Calculated properties

| Crystal | Space group | Case | Functional | Density of electronic states g(E) within roughly 0.2 eV on either side of the Fermi level [states/eV per atom] | Strain energy Es [meV per atom] | ⟨σ∥⟩ (tension positive) [GPa] |
|---|---|---|---|---|---|---|
| orthorhombic MgNZr3 | Pmmm, no. 47 | (100) biaxial strain, ε∥ = -3.6%, ε⊥ = 0 | DFT (r2SCAN) | 0.487 | 45.79 | -11.66 |